{"compound": "trigonal Ni₂Cu", "space_group": "P3̄m1", "system": "-1.5% (0001) biaxial strain", "method": "LDA (VWN)", "net magnetization [μ_B/atom]": 0.3}
{"compound": "chalcopyrite CdGeP₂", "space_group": "I4̄2d", "system": "+1.5% (001) biaxial strain", "method": "DFT (PBEsol)", "calculated bandgap energy [eV]": 0.7, "experimental value": "unstrained CdGeP2 (I-42d): band gap = 1.8 eV (0 K)"}